Simulation summary

Crystal, Case, Method, Remark, Total electron impact ionisation cross-section at 50 eV [Å²], Total electron impact ionisation cross-section at 70 eV [Å²], Total electron impact ionisation cross-section at 100 eV [Å²], Total electron impact ionisation cross-section at 200 eV [Å²], Total electron impact ionisation cross-section at 500 eV [Å²], Total electron impact ionisation cross-section at 1000 eV [Å²]
gaseous W(CO)4(CNMe), name: tetracarbonyl(methyl isocyanide)tungsten, binary-encounter-Bethe (BEB) theory on Hartree-Fock orbitals with an ωB97M-V threshold, not checked against measurements; its ionization threshold is unsure; Hartree-Fock's electronic state may differ from DFT's, 20.8, 22.5, 22.4, 18.5, 11.3, 6.93
gaseous Mo(C6H6)(CO), name: (benzene)(carbonyl)molybdenum, binary-encounter-Bethe (BEB) theory on Hartree-Fock orbitals with an ωB97M-V threshold, not checked against measurements; Hartree-Fock's electronic state may differ from DFT's, 21.5, 22.5, 21.9, 17.3, 10.2, 6.20